Simulation summary

At the PBEsol on HSE06 geometries level, the complex formed by N substituting for O and Y substituting for Al in corundum (Al₂O₃) (charge 0, spin 1/2, about C1 symmetry, nucleus: Al with 5 O at 1.86 to 2.00 Å and 1 N at 1.88 Å, 1.88 Å from the atom with the most spin) (remark: the isotropic part lacks core polarization) shows a ²⁷Al isotropic hyperfine coupling constant of -27.1 MHz and a b(²⁷Al) = (A∥ − A_iso)/2 of 0.73 MHz.
At the DFT-HSE06 level, the complex formed by Hf substituting for Al and a vacancy on the Al sublattice in w-AlN (charge -1, spin 1/2, about C1 symmetry, nucleus: Al with 4 N at 1.88 to 1.90 Å, 4.6 Å from the atom with the most spin) (remark: the isotropic part lacks core polarization) shows a ²⁷Al isotropic hyperfine coupling constant of 5.46 MHz and a b(²⁷Al) = (A∥ − A_iso)/2 of 1.09 MHz.